Computed values

crystal	symmetry	system	functional	work function [eV]
lutetium polonide	#225	(110)-oriented surface, 13.0 Å film	DFT-r2SCAN	3.35
Y₃PSb₂	#139	(100)-oriented surface, 10.5 Å film	DFT-HSE06	3.88
NbRu3Ge2	P4/mmm	(101) surface, 11.4 Å film	DFT-PBEsol	4.58
MgBa₅	#12	(100)-oriented surface, 6.8 Å film	DFT-r2SCAN	2.41
Ga₃ZnCa	#107	(100)-oriented surface, 6.2 Å film	DFT-HSE06	3.99
MoAl4	I4/m	(100) surface, 13.1 Å film	DFT (LDA)	4.70
praseodymium cuprate	#139	(100)-oriented surface, 9.8 Å film	DFT-PBEsol	3.24
Rh₃Si	#140	(101)-oriented surface, 4.3 Å film	rev-vdW-DF2	5.25